aqueous [Sb(H2PO4)(OH)5]⁻, octahedral, singlet, ligand bound by 1 phosphoryl O, protonated at phosphoryl O ×2; ligand, in any protonation state: phosphate by B3LYP-D4/C-PCM with no outer waters → O-H bond length of the most positive H 0.972 Å, zero-point energy 277.9 kJ/mol, coordination number of Sb 6
dication [Mo(C$_2$H$_3$O$_2$)(H$_2$O)$_5$]²⁺ in water, octahedral, quartet, ligand bound by 1 carboxyl O; ligand, in any protonation state: acetate by B3LYP-D4/C-PCM with no outer waters → O-H bond length of the most positive H 0.974 Å, zero-point energy 460.3 kJ/mol, coordination number of Mo 6
aqueous [CrO2(C6H7O7)(OH)], tetrahedral, singlet, ligand bound by 1 alcohol O, protonated at carboxyl O ×3; ligand, in any protonation state: citrate by B3LYP-D4/C-PCM with no outer waters → O-H bond length of the most positive H 0.974 Å, zero-point energy 426.0 kJ/mol, coordination number of Cr 4
aqueous [Ca(C10H12N2O8)(H2O)2]²⁻, dodecahedral, singlet, ligand bound by 2 amine N and 4 carboxyl O; ligand, in any protonation state: ethylenediaminetetraacetate by B3LYP-D4/C-PCM with no outer waters → O-H bond length of the most positive H 0.970 Å, zero-point energy 743.1 kJ/mol, coordination number of Ca 8
dication [Ni(HO$_2$)(H$_2$O)$_5$]²⁺ in water, octahedral, quartet, ligand bound by 1 O, protonated at O; ligand, in any protonation state: peroxide by B3LYP-D4/C-PCM with no outer waters (remark: a ligand is largely a radical, so the oxidation state is only formal) → O-H bond length of the most positive H 0.973 Å, zero-point energy 372.3 kJ/mol, coordination number of Ni 6